otherwise H-terminated Si(001)-(2×1) with rebonded SB steps, reaction SbH3(g) → SbH2* + H* (dissociative adsorption) at the two atoms of the upper terrace's last dimer (bare Si and bare Si), 4.73 nm² cell | r2SCAN+rVV10 | d(Sb–Si) at the TS (bond formed): 2.80 Å | d(H–Si) at the TS (bond formed): 2.40 Å | d(Sb–H) at the TS (bond cleaved): 2.03 Å | lower bound on the imaginary mode frequency at the first-order saddle point: 299 cm-1